DFT results

Formula & Space group & Functional & Mean spins with what they induce (Mn) [μB] \\
\hline
KNaMnBr4 & P21/m & r²SCAN+U+rVV10 & 5 \\